r2SCAN meta-GGA gives Ag2 B1 S4 Sb1 (Pmn2$_1$) a splitting of the top two valence bands of 0.02 eV.

r2SCAN+rVV10 gives intermetallic Ba$_6$NiPt$_2$ (C2/m) a L* of 71, a redness (a*) of -7, a color parameter b* of 9 and a C* value in CIELAB color space of 11.